HSE run on hexagonal boron nitride, complex of an Al atom occupying a B lattice site and a Si atom occupying a B lattice site (Al_B–Si_B), at the measured lattice, charge 0, spin 1/2, about C1 symmetry, nucleus: B with 3 N at 1.43 to 1.46 Å, 2.62 Å from the atom with the most spin finished: CQ(¹¹B) = 3.70 MHz, asymmetry of the EFG tensor = 0.01, Voronoi atomic spin population ρ = 0.004 electrons, site-projected net spin of p character (PAW sphere) = 0.001 electrons